{"formula": "methylated amorphous SiO2 with 2.8 Si-CH3/nm² and 1.4 OH/nm² (model of SiOCH)", "case": "reaction O-H* + MoOF4 → O-MoOF3* + HF, 1.45 nm² cell, gas at 10 Pa", "xc": "transition-state theory on HSE06-D3(BJ)//r2SCAN+rVV10", "remark": "not checked against measurements; one patch of a glass that a learned potential made; the slab may have a lower form", "activation energy from the local Arrhenius slope for gaseous product desorption at 250 °C [eV]": 0.34, "250 °C desorption rate constant of the gaseous product, as log10(k/s⁻¹)": 12.9}
{"formula": "InGaZnO4 (amorphous, low density, 5.24 g/cm³)", "case": "Ga atom (bonded to 4 O; 2.96 Å from the defect) at an O vacancy holding one H (charge +1; as H on metal; the missing O was bonded to 2 In and 1 Ga; nearest metals In at 2.0 Å, Ga at 2.0 Å, In at 2.1 Å, Ga at 3.0 Å and In at 3.5 Å)", "xc": "r²SCAN", "remark": "not checked against measurements; a learned potential made the glass; without the cell's charged background, about 0.2 eV higher per unit of positive charge; with the core hole its sign may differ", "initial-state Ga 1s core-level binding energy shift relative to the Ga average in the defect-free film [eV]": 0.58, "initial-state Ga 1s core-level binding energy shift relative to the same atom in the defect-free structure [eV]": 0.04}
{"formula": "single Cu adatom at an Ni-substituted B-type step of Cu(111), with every second edge atom replaced by Ni", "xc": "GGA-PBEsol", "remark": "the same calculation in r2SCAN+rVV10 missed its lab check on metal adatoms; the added element's arrangement is assumed", "E_ads at the step foot (vs. free atom, negative = bound) [eV]": -3.853}
{"formula": "clean (0001) facet of Ru", "case": "TaCl5 adsorbed on a full inhibitor layer of aniline (bound by aniline → C6H6N* + ½ H2; 1.9 per nm²), less one molecule per cell,, 1.57 nm² cell", "xc": "r2SCAN+rVV10", "remark": "not checked against measurements", "molecular adsorption energy, E(surface + molecule) − E(surface) − E(molecule) [eV]": -4.21}
{"formula": "gaseous Mo(C6H6)(CO)3", "xc": "PBE0-D3(BJ)", "total dipole moment [D]": 5.93, "HOMO level [eV]": -6.12, "calculated HOMO–LUMO separation [eV]": 4.68, "ZPE [kJ/mol]": 336.4, "standard molar entropy S°_m(298 K) [J/(mol K)]": 447}
{"formula": "sinoite (Si2N2O)", "case": "H_i-V_N associate, charge +1, spin 1/2, about C1 symmetry, nucleus: N with 3 Si at 1.70 to 1.73 Å, 3.17 Å from the atom with the most spin", "xc": "DD-PBE0 on HSE06 geometries", "remark": "this charge is never the stable one", "¹⁴N Fermi contact hyperfine constant [MHz]": 17.6, "¹⁴N dipolar HFCC A_dip (A∥ = A_iso + 2A_dip) [MHz]": 2.79, "¹⁴N NQCC [MHz]": -2.25, "integrated spin magnetization in the atom's Voronoi volume [electrons]": 0.055}
{"formula": "clean (0001) facet of Co", "case": "reaction [C5H14NSi]* + CoCp2 → C5H5* + [C5H14NSi]Co(C5H5)* (CoCp2 = bis(cyclopentadienyl)cobalt) at a full inhibitor layer of (dimethylamino)trimethylsilane (bound by SiMe3(NMe2) → SiC5H14N* + ½ H2; 2.0 per nm²), 1.47 nm² cell, gas at 10 Pa", "xc": "transition-state theory on rev-vdW-DF2//r2SCAN+rVV10", "remark": "not checked against measurements; from a constrained structure, not a true saddle; its electronic state is in doubt; the final products' energy is unknown; with estimated vibrations", "log10 of the net rate per site in s⁻¹ at 150 °C, ignoring competing reactions": -26.2, "log10 of the net rate per site in s⁻¹ at 250 °C, ignoring competing reactions": -21.4, "log10 of the net rate per site in s⁻¹ at 350 °C, ignoring competing reactions": -18.2}
{"formula": "amorphous Al2O3 with a surface OH density of 7.2 nm⁻²", "case": "surface Al atom (bonded to 5 O, and to I of the adsorbate; 2.0 Å below the adsorbate-free surface's top heavy atom) beside intact adsorbed HfI4, coverage 0.90 per nm²", "xc": "HSE06 ΔSCF on r2SCAN+rVV10 geometries", "remark": "its lab check passed, but had no case like this; one small patch, and a learned potential made the glass; the surface is metastable, as it has a lower form; its calibration, in a metal, may not carry over; a bond of the surface opens", "Al 2p3/2 core ionization energy (relative to the vacuum level of the surface with no adsorbate, calibrated using one experimental peak) [eV]": 79.56}
{"formula": "SiO2 on (110)-oriented Si", "case": "Si atom (bonded to 4 Si at 2.35 to 2.42 Å; 1.3 Å from the defect's centre; 0.5 Å into the Si from the interface) at an O vacancy (charge 0; 0.6 Å into the amorphous SiO2 from the interface) in a stack", "xc": "r2SCAN ΔSCF on HSE06 geometries", "remark": "atoms' shifts narrowly missed their lab check; one small model of the interface; the frozen core made Si's shifts 12% too large in test molecules", "Si 2p core-level shift (CLS) referenced to the same atom in the defect-free cell [eV]": -0.68}
{"formula": "MoF6* → MoF5* + F* on Si-terminated tetragonal MoSi2(112) with 16.9 preadsorbed Si atoms/nm²", "case": "1.24 nm² cell", "xc": "RPBE//rev-vdW-DF2", "remark": "this method puts whole depositions too far uphill; the layer rearranges into a lower form than its reference; the surface itself rearranges; an adsorbed state may be short-lived; a ligand has nearly left the adsorbed molecule; the layer has a lower arrangement that the search missed", "ΔE of reaction with adsorbates at infinite separation [eV]": -0.24}
{"formula": "ScAl", "sg": "Pm-3m", "case": "interstitial Cl, most stable site, Cl next to 2 Al and 4 Sc, Cl taken from Cl2 gas", "xc": "r²SCAN", "remark": "not checked against measurements", "E_sol (no ZPE) [eV]": 0.85, "zero-point-corrected energy of solution ΔE_sol [eV]": 0.89}
{"formula": "the gas-phase dissociative ionization e⁻ + BH2(NHMe) → BH(NHMe) + H⁺ + 2 e⁻", "xc": "CCSD(T)//ωB97X-D3(BJ)", "remark": "not checked against measurements", "thermochemical threshold at 0 K [eV]": 18.12}
{"formula": "Mg-substituted wurtzite BeO (16.7% cation-site substitution)", "case": "stress-free, one quasi-random Be40Mg8O48 cell", "xc": "r2SCAN+rVV10", "remark": "not checked against measurements", "unit-cell parameter a [Å]": 2.791, "c-axis lattice parameter [Å]": 4.463}
{"formula": "a single O adatom on Ir(111)", "xc": "r2SCAN+rVV10", "remark": "this method missed its lab check on barriers", "lowest-barrier direction's hop activation energy [eV]": 0.584}
{"formula": "amorphous In-Ga-Zn oxide (In:Ga:Zn = 4:1:1)", "case": "In atom (bonded to 6 O; 3.29 Å from the defect) at an O vacancy holding one H (charge -1; as H on metal; the missing O was bonded to 3 In and 1 Ga; nearest metals In at 1.6 Å, In at 1.7 Å, In at 2.5 Å, In at 3.3 Å and In at 3.4 Å)", "xc": "r²SCAN", "remark": "such values missed their lab check, which had only other elements; a learned potential made the glass; it may ionize in a larger cell; metals trap two of the electrons, and in HSE06 such forms are almost never as stable as charge +1", "nuclear quadrupole interaction constant C_Q(¹¹⁵In) [MHz]": -232, "quadrupole asymmetry parameter η": 0.87}
{"formula": "atomic Cl adsorbed on AlN(0001), with three F for every four top Al atoms", "case": "coverage 1.00 per nm²", "xc": "RPBE-D3//r2SCAN+rVV10", "remark": "not checked against measurements; the slab has an unscreened polarization field; a bond of the surface opens", "adsorbate binding energy Eb (more negative = stronger binding) [eV]": -1.35, "ΔE_ads relative to ½ Cl2(g) [eV]": -0.06}